Computed values

Q: What does r2SCAN+rVV10 give for monolayer MoS2, after adsorbing 8.6 Cl per nm² (1.40 nm² cell) (remark: a rebuilt layer, which a real surface needn't reach; from a provisional projection; its electronic state is in doubt)?
A: The average ICOHP between added Cl and its bonded Mo neighbors (1 in all, at least one more than 0.6 Å above it) is -5.03 eV and the mean ICOBI bond order of Cl–Mo bonds for an added Cl atom bound to 1 Mo with at least one of them over 0.6 Å higher than itself is 0.99.

Task: estimate the r2SCAN+rVV10 result for the (010) surface of α-MoO3 with 10.8 HCl per nm² adsorbed on the clean surface (1.29 nm² cell) (remark: a rebuilt layer, which a real surface needn't reach; from a provisional projection; the slab may be too thin).
Answer: ICOHP(Cl-Mo), mean for added Cl bonded to 1 Mo -4.76 eV and ICOBI-derived mean bond order of Cl–Mo bonds formed by added Cl having 1 Mo in the first coordination shell 0.90